Calculated properties

When the (210) Ti2CaSrO6 surface (Pmc21) (O termination above O, O and SrCaTi2, from the bulk band edges) is calculated with r2SCAN, the ionization potential is 6.84 eV. We ran r2SCAN+rVV10 on the (010) Zr2Sb2S7 surface (Imm2) (S termination above Sb and 2 S, from the bulk band edges) and found that its ionization potential is 6.12 eV. When the (110) rock-salt CaSe surface (Fm-3m) (half a layer of CaSe termination above CaSe, from the bulk band edges) is calculated with HSE06, the ionization potential is 5.25 eV. When the (110) ordered Mg0.125Cd0.875Te surface (F-43m) (Cd4Te4 termination above MgCd3Te4, from the bulk band edges) is calculated with r2SCAN+rVV10, the ionization potential is 5.63 eV.